r²SCAN run on BaIrSbO6 in P312, (10-10) surface, ending in Sb over 2 O, from the bulk band edges finished: electron affinity = 5.00 eV
r²SCAN run on Sc2Zn5In in Amm2, (001) surface, ending in 2 Zn over Sc finished: work function = 4.27 eV
r²SCAN run on PuRuB₂(101) in #62, Ru termination above 2 Pu finished: work function = 2.64 eV
r²SCAN run on Hf3TiO8 in I-42m, (112) surface, ending in 2 O over O, from the bulk band edges finished: electron affinity = 3.84 eV